{"formula": "MeCHO adsorbed on α-cristobalite SiO2(101) with 4.9 single silanols per nm²", "case": "coverage 0.61 per nm², intact", "xc": "r2SCAN+rVV10", "remark": "at best metastable, as a reacted form is lower in r2SCAN+rVV10", "shortest hydrogen bond (O-H···O, from the surface's H to the acceptor) [Å]": 1.75, "largest change in C-C bond length on adsorption [Å]": -0.016, "largest change in C-O bond length on adsorption [Å]": 0.016, "largest change in C-H bond length on adsorption [Å]": -0.012}